DFT results

At the r²SCAN+rVV10 level, Y(NH3)5(BH4)3 (P63) shows a calculated E$_{g}$^dir of 5.57 eV.

According to DFT-HSE06, Li2CaPuF8 (I-4) has a calculated E$_{g}$^dir of 4.15 eV.

According to DFT-HSE06, Li$_{4}$UO$_{5}$ (I4/m, no. 87) has a calculated E$_{g}$^dir of 4.10 eV, a calculated E$_{gap}$ with SO coupling of 3.62 eV and a calculated minimum direct band gap with spin-orbit coupling of 3.74 eV.

According to r²SCAN+rVV10, C12H12BrPS (P-1) has a calculated E$_{g}$^dir of 2.62 eV.

At the DFT-HSE06 level, Ni3GeSe2S2 (C2) shows a calculated E$_{g}$^dir of 0.90 eV.

According to r²SCAN+rVV10, Tl2CeS2Br2 (I4/mmm) has a calculated E$_{g}$^dir of 0.95 eV and a calculated E$_{gap}$ with SO coupling of 0.82 eV.

At the DFT-HSE06 level, RbCrP$_{2}$SeS$_{6}$ (C2, no. 5) shows a calculated E$_{g}$^dir of 3.10 eV.

According to DFT-HSE06, C$_{12}$H$_{6}$N$_{2}$O$_{4}$Pb (Pmn2$_{1}$, no. 31) has a calculated E$_{g}$^dir of 3.17 eV, a calculated E$_{gap}$ with SO coupling of 3.14 eV and a calculated minimum direct band gap with spin-orbit coupling of 3.14 eV.

According to DFT-HSE06, Cs2HfMo3O12 (C2/c) has a calculated E$_{g}$^dir of 5.31 eV, a calculated E$_{gap}$ with SO coupling of 5.27 eV and a calculated minimum direct band gap with spin-orbit coupling of 5.30 eV.

At the DFT-HSE06 level, BaCeMoN4 (P21/m) shows a calculated E$_{g}$^dir of 2.28 eV and a calculated E$_{gap}$ with SO coupling of 2.20 eV.

At the DFT-HSE06 level, In$_{2}$GaVO$_{6}$ (R3, no. 146) shows a calculated E$_{g}$^dir of 2.43 eV.

According to DFT-HSE06, Na2Cr(CO3)(PO4) (P21/m) has a calculated E$_{g}$^dir of 5.32 eV.